r2SCAN run on amorphous gallium zinc oxide with an atomic Ga:Zn ratio of 1:2, Zn atom (bonded to 4 O; 2.67 Å from the defect) at an O vacancy holding two H (charge 0; as two H on metals; the missing O was bonded to 1 Ga and 3 Zn; nearest metals Zn at 2.0 Å, Ga at 2.2 Å, Zn at 2.3 Å, Zn at 2.3 Å and Ga at 3.3 Å) (remark: not checked against measurements; a learned potential made the glass; with the core hole its sign may differ) finished: initial-state zinc 1s core-electron binding energy minus its mean value in the film without defects = -0.09 eV, initial-state contribution to the Zn 1s binding energy shift, referenced to the same atom with no defect present = 0.03 eV